| crystal | case | theory | remark | log10 k (s⁻¹) for barrier crossing from the adsorbed state, 400 °C |
|---|---|---|---|---|
| Cl/Si(001)-(2×1) with rebonded SB-type steps | reaction SiH3(g) + Cl* → SiH3Cl(g) (abstraction by a radical) at a surface Si atom that is rebonded to a step, lateral cell area of 4.73 nm² | transition-state theory on HSE06-D3(BJ)//r²SCAN+rVV10 | r2SCAN+rVV10 missed its lab check on barriers; a barrierless path may exist; an electron probably moves on adsorption; its electronic state is in doubt; the surface has already gained unpaired spins | 12.2 |